DFT-r2SCAN predicts that Mg2STe (No. 160) (ε_biax = +1.5% in the (0001) plane) has a strain normal to the (0001) plane of -1.052 %.
DFT-r2SCAN predicts that GaAlB2N4 (R3m) (+0.5% biaxial strain in the (0001) plane) has a strain normal to the (0001) plane of -0.150 %.
DFT-r2SCAN gives PbZr2Ba3O9 (No. 164) (ε_biax = -2.25% in the (0001) plane) a strain normal to the (0001) plane of 1.775 %.
DFT-r2SCAN gives Cd4RbP2As (No. 166) (ε_biax = +1.5% in the (0001) plane) a strain normal to the (0001) plane of -1.100 %.